{"formula": "amorphous SiO2 with 4.1 OH per nm²", "case": "band of the O-C stretch of CH3 bonded to O (mixed with the Si-O stretch of O bonded to C and Si; the higher in wavenumber of 2 such; one mode per cell) at the reacting site after the step O-H* + SiPh(OMe)3 → O-SiPh(OMe)2* + MeOH, 1.5 nm² cell", "xc": "rev-vdW-DF2", "remark": "such values missed their lab check in r2SCAN+rVV10; one small patch, and a learned potential made the glass; the product may have lower forms", "harmonic wavenumber [cm-1]": 1077}